First-principles data

Crystal; Symmetry; Case; Theory; Result
monoclinic ordered ZnHf0.5Ti0.5N2; No. 7; -; PBEsol; formation energy -1.0 eV/atom
rhombohedral ordered Ga0.5Al0.5Ge2As; No. 160; -; HSE06; theoretical band gap 1.0 eV
rhombohedral ordered Na3Sr0.5Ca0.5Fe2P3O12; No. 148; -; r2SCAN+U; bulk modulus 100 GPa
hexagonal Ge2WN4; No. 194; -; r2SCAN; "density 7.97 g/cm³; cohesive energy 5.34 eV/atom"
rhombohedral OsIr3Al4; No. 166; -; derived from the Boltzmann equation for a metal (on r2SCAN's electron-phonon coupling, with PBEsol's spin-orbit correction); thermal conductivity of the electrons at 300 K 312 W/(m K)
trigonal CuGeSi3; No. 164; gap: HSE06, wavelength: 365, period: 100, width: 30, height: 150; r2SCAN, with independent particles; "film's refractive index n at 365 nm 4.43; film's extinction coefficient k at 365 nm 2.06"
orthorhombic Li4Ag3Se; No. 63; (191)-oriented surface; r2SCAN; surface energy 0.6 J/m2
ThSn2O6; Pca21; (121) surface; r2SCAN; surface energy 1.4 J/m2
orthorhombic Y2Bi12O14(TeO3)4Te2S; No. 42; -; Meep, on r2SCAN+rVV10 with the gap of HSE06; "wire-grid extinction ratio at 248 nm 52.2 dB; wire-grid transmittance at 248 nm 41 %"
orthorhombic ordered Ga0.5Al0.5N; No. 31; -; r2SCAN+rVV10; volume 11 Å³/atom
triclinic Na6Fe3(PO4)4; No. 2; -; r2SCAN+U; "density 3.46 g/cm³; energy above competing phases 28 meV/atom"
Y2AlTeSeBr5; C2; -; Meep, on r2SCAN with the gap of HSE06; "wire-grid extinction ratio at 193 nm 41.0 dB; wire-grid transmittance at 193 nm 29 %"